Calculated properties

HSE06 gives W2Co3PtNi2 in Pmm2 (-0.75% uniaxial deformation along [001]) a density of states within about 0.2 eV of the Fermi level of 0.438 states/eV per atom, an energy relative to the unstrained cell of 0.463 meV/atom and a uniaxial stress, positive in tension of -1.958 GPa.